Simulation summary

Crystal & Symmetry & System & Theory & Remark & Result \\
\hline
3R-niobium diselenide & - & wavelength: 633, thickness: 10 & r2SCAN, for the best-conducting or the mean polarisation & - & ħω_p of the lowest plasmon (most conductive polarisation or polarisation average) 0.94 eV; ħω at interband Im ε = 1 (best-conducting or mean polarization) 0.48 eV \\
Nb$_{5}$GaSn$_{2}$ & I4/mcm, No. 140 & - & r2SCAN, for the best-conducting or the mean polarisation & above a zero of ε1 at 2.07 eV that is too damped to count & ħω_p of the lowest plasmon (most conductive polarisation or polarisation average) 19.62 eV \\
Pt$_{3}$Sb$_{2}$ & Ibam, No. 72 & - & r2SCAN, for the best-conducting or the mean polarisation & - & ħω_p of the lowest plasmon (most conductive polarisation or polarisation average) 16.48 eV \\
CaAlB$_{4}$ & Cmmm, No. 65 & - & r2SCAN, for the best-conducting or the mean polarisation & above a zero of ε1 at 2.27 eV that is too damped to count & ħω_p of the lowest plasmon (most conductive polarisation or polarisation average) 18.70 eV \\
NaCa3Cu2O6 & Cm & wavelength: 633, thickness: 10 & PBEsol, for the best-conducting or the mean polarisation & - & ħω_p of the lowest plasmon (most conductive polarisation or polarisation average) 2.70 eV \\
ordered Mg$_{0.25}$Cd$_{0.75}$Ag & R$\bar{3}$m, No. 166 & wavelength: 633, thickness: 10 & PBEsol, for the best-conducting or the mean polarisation & - & ħω_p of the lowest plasmon (most conductive polarisation or polarisation average) 8.04 eV \\
Cs$_{4}$CdC$_{16}$ & P$\bar{3}$m1, No. 164 & - & r2SCAN, for the best-conducting or the mean polarisation & - & ħω_p of the lowest plasmon (most conductive polarisation or polarisation average) 2.09 eV \\
AuGa & Pnma & - & r2SCAN, for the best-conducting or the mean polarisation & - & ħω_p of the lowest plasmon (most conductive polarisation or polarisation average) 12.31 eV \\
PdAl2 & Fm-3m & wavelength: 633, thickness: 10 & PBEsol, for the best-conducting or the mean polarisation & - & ħω_p of the lowest plasmon (most conductive polarisation or polarisation average) 2.63 eV \\
MgPdSn & F-43m & wavelength: 633, thickness: 10 & PBEsol, for the best-conducting or the mean polarisation & - & ħω_p of the lowest plasmon (most conductive polarisation or polarisation average) 2.52 eV \\
NaCu$_{2}$S$_{2}$ & Pnnm, No. 58 & - & r2SCAN+rVV10, for the best-conducting or the mean polarisation & - & ħω_p of the lowest plasmon (most conductive polarisation or polarisation average) 2.07 eV \\
Na$_{5}$Bi$_{4}$ & Immm, No. 71 & - & r2SCAN+rVV10, for the best-conducting or the mean polarisation & - & ħω_p of the lowest plasmon (most conductive polarisation or polarisation average) 3.54 eV \\
NaLi5Sn2 & I41/amd & - & r2SCAN, for the best-conducting or the mean polarisation & - & ħω_p of the lowest plasmon (most conductive polarisation or polarisation average) 2.04 eV \\
ScPt$_{2}$Si & Cmcm, No. 63 & - & r2SCAN+rVV10, for the best-conducting or the mean polarisation & - & ħω_p of the lowest plasmon (most conductive polarisation or polarisation average) 18.23 eV \\
BaNb4O6 & P4/mmm & - & r2SCAN, for the best-conducting or the mean polarisation & - & ħω_p of the lowest plasmon (most conductive polarisation or polarisation average) 13.40 eV \\
AcSbTe & I4/mmm, No. 139 & - & r2SCAN, for the best-conducting or the mean polarisation & - & ħω_p of the lowest plasmon (most conductive polarisation or polarisation average) 12.95 eV \\